r²SCAN+rVV10 gives C8H6ClNO3 (P43, No. 78) a quadrupole coupling size (Cl) of 77.6 MHz and a highest NQR line (Cl) of 38.8 MHz. r2SCAN gives In2NbPt9 (P4/mmm, No. 123) a reflectance (450 nm) of 61 %, a reflectance (550 nm) of 65 %, a reflectance (633 nm) of 63 % and a reflectance (650 nm) of 62 %.